DFT results

compound	system	theory	remark	result
Pt7Cu on Ge(110)	-	r²SCAN with HSE06 band edges	this method failed its lab check	φBn 0.78 eV; φBp -0.13 eV
Rh3Te2 on ZnO(000-1)	-	r²SCAN with HSE06 band edges	this method failed its lab check	φBn 1.18 eV; φBp 1.32 eV
interface between W (110) and Li2SiO3 (100)	-	r²SCAN+rVV10 with HSE06 band edges	-	φBn 2.61 eV
monolayer MoSe2/HfN (100)	-	r²SCAN+rVV10 with HSE06 band edges	this method failed a lab check: a barrier's change between two contacts, against spectra	φBn 0.461 eV; φBp 1.344 eV
BAs (110) with a Sr overlayer	-	r²SCAN with HSE06 band edges	this method failed a lab check: a barrier's change between two contacts on one III–V crystal; this method failed a lab check: a barrier's change between two nitrides or other such compounds on Si or Ge	φBn 1.40 eV; φBp 0.36 eV
monolayer GaTe/Pb (111)	-	r²SCAN+rVV10 with HSE06 band edges	this method failed a lab check: a barrier's change between two contacts, against spectra	φBn 0.43 eV; φBp 1.692 eV
Nb3Te (110) on a La2Hf2O7 (110) substrate	-	r²SCAN+rVV10 with HSE06 band edges	this method failed a lab check: a barrier's change between two metals on one substrate	φBn 1.42 eV; φBp 4.48 eV
interfacial Ti_Ni in NiGe(001)/Ge(001)	2D concentration of 1.03×10¹⁴ atoms per cm²	HSE06 hybrid DFT	the Fermi level reaches a band edge; an idealized interface; the same calculation in r2SCAN failed its lab check	Schottky barrier height for electrons, φBn 0.68 eV; Schottky barrier height for holes 0.06 eV
β-Ga2O3 (001) with a NiAs2 overlayer	-	r²SCAN with HSE06 band edges	this method failed its lab check	φBn 1.41 eV; φBp 2.78 eV
LaRh2 (100) on a La2Si2O7 (011) substrate	-	r²SCAN+rVV10 with HSE06 band edges	this method failed a lab check: a barrier's change between two metals on one substrate	φBn 2.25 eV; φBp 4.69 eV
ZnTe (001) with a Ti2Pd3 overlayer	-	r²SCAN with HSE06 band edges	this method failed its lab check	φBn 1.13 eV; φBp 0.83 eV
Mn3Ga (001) on a KNiF3 (100) substrate	-	r²SCAN+rVV10 with HSE06 band edges	this method failed a lab check: a barrier's change between two metals on one substrate	φBn 2.30 eV; φBp 3.94 eV
CdSe (0001) with a Ca overlayer	-	r²SCAN with HSE06 band edges	this method failed a lab check: a barrier's change between two contacts on one III–V crystal; this method failed a lab check: a barrier's change between two nitrides or other such compounds on Si or Ge	φBn -0.51 eV; φBp 1.92 eV
Ta2GaC (0001) on a Si3Ge (112) [diamond structure (110)] substrate	-	r²SCAN+rVV10 with HSE06 band edges	this method failed a lab check: a barrier's change between two metals on one substrate	φBn 0.29 eV; φBp 0.53 eV
GaN (0001) with a NiAs2 overlayer	-	r²SCAN with HSE06 band edges	this method failed its lab check	φBn 0.77 eV; φBp 2.38 eV
PtSn2 (111) on a SnO (001) substrate	-	r²SCAN+rVV10 with HSE06 band edges	this method failed a lab check: a barrier's change between two metals on one substrate	φBn -0.09 eV; φBp 0.33 eV
oxygen at an interfacial interstitial position in the NiGe(101)/Ge(111) contact	2D concentration of 1.79×10¹⁴ atoms per cm²	HSE06 hybrid DFT	another sort of site lies lower; an idealized interface; the same calculation in r2SCAN failed its lab check	Schottky barrier height for electrons, φBn 0.55 eV; Schottky barrier height for holes 0.20 eV
Nb2Se (100) on a TaBO4 (110) substrate	-	r²SCAN+rVV10 with HSE06 band edges	this method failed a lab check: a barrier's change between two metals on one substrate	φBn 0.77 eV; φBp 4.53 eV
a-Ta0.9Al0.1O2.4 on GaAs	-	r²SCAN with hybrid band edges	a learned potential made the glass; this method failed its lab check	ΔEc (Ta0.9Al0.1O2.4 minus GaAs) 1.259 eV; ΔEv (barrier for holes from GaAs into Ta0.9Al0.1O2.4) 3.256 eV
a-Sc2Ti2O7 on AlGaAs2	-	r²SCAN with hybrid band edges	a learned potential made the glass; this method failed its lab check	ΔEc (Sc2Ti2O7 minus AlGaAs2) 0.323 eV; ΔEv (barrier for holes from AlGaAs2 into Sc2Ti2O7) 3.029 eV
In (110) on an In2O3 (100) substrate	-	r²SCAN+rVV10 with HSE06 band edges	this method failed a lab check: a barrier's change between two metals on one substrate	φBn -0.33 eV; φBp 2.93 eV
P-3m1 Co2AlSi2(0001) on I-42d CdSiAs2(110)	-	r²SCAN+rVV10 with HSE06 band edges	this method failed a lab check: a barrier's change between two metals on one substrate	φBn 0.58 eV; φBp 0.87 eV
BeTe (001) with a Nb overlayer	-	r²SCAN with HSE06 band edges	this method failed a lab check: a barrier's change between two contacts on one III–V crystal; this method failed a lab check: a barrier's change between two nitrides or other such compounds on Si or Ge	φBn 1.90 eV; φBp 0.51 eV
Ni3Sn4 (100) on a CaO2 (001) substrate	-	r²SCAN+rVV10 with HSE06 band edges	this method failed a lab check: a barrier's change between two metals on one substrate	φBn 3.29 eV; φBp 1.82 eV